First-principles data

Formula, Space group, Case, Theory, Remark, Result
Pt2Si (diplatinum silicide), "I4/mmm, no. 139", "substrate-free layer, 0.4 nm thick, parallel to the (001) plane, 3 atomic layers, symmetric Si termination", PBEsol + non-self-consistent spin-orbit coupling on rescaled r2SCAN geometries, -, "g(E_F), electronic density of states per atom at the Fermi level 0.151 states/(eV atom)"
Al3Ir, "P63/mmc, no. 194", "substrate-free layer, 3.1 nm thick, parallel to the (0001) plane, 24-layer slab, Al-terminated on both sides, surface layer 1.32 Å above the next Al/Ir layer before relaxation", RPBE on rescaled r2SCAN geometries, -, "g(E_F), electronic density of states per atom at the Fermi level 0.259 states/(eV atom)"
Os2Al3, I4/mmm, "free-standing 0.44 nm thick (110) film, 2 atomic layers", r²SCAN, -, "g(E_F), electronic density of states per atom at the Fermi level 0.688 states/(eV atom)"
Cu (copper), "Fm-3m, no. 225", "Ni randomly substituted for Cu, N_defects/N_sites = 25.0/100", r2SCAN on PBEsol geometries, -, "g(E_F), electronic density of states per atom at the Fermi level 0.46 states/(eV atom)"
Pt (platinum), "Fm-3m, no. 225", "substrate-free layer, 1.13 nm thick, parallel to the (111) plane, 5 atomic planes, ordered array of 7.5 N adatoms per nm² on the upper surface", GGA-PBEsol, the adsorbed layer is unstable against desorbing as molecules, N(E_F) per atom of the conductor 1.79 states/(eV atom)
Al3Zr (zirconium trialuminide), "I4/mmm, no. 139", "substrate-free layer, 2 nm thick, parallel to the (101) plane, D0_23 structure, 41-layer slab, both surfaces Al-terminated, cut plane 0.49 Å above the next Al layer", PBEsol + non-self-consistent spin-orbit coupling on rescaled r2SCAN geometries, -, "g(E_F), electronic density of states per atom at the Fermi level 0.457 states/(eV atom)"
Pd2Al3, "P-3m1, no. 164", "freestanding [2-1-10]-oriented nanowire, 0.98 nm in diameter,, 20 atoms per unit cell, composition Al12Pd8", RPBE on rescaled r2SCAN geometries, -, "g(E_F), electronic density of states per atom at the Fermi level 0.329 states/(eV atom)"
PdSi (palladium monosilicide), "Pnma, no. 62", "substrate-free layer, 1.68 nm thick, parallel to the (100) plane, 24-atomic-layer slab, Si-terminated on both sides, unrelaxed spacing of 0.97 Å to the subsurface Pd layer", RPBE on rescaled r2SCAN geometries, -, "g(E_F), electronic density of states per atom at the Fermi level 0.404 states/(eV atom)"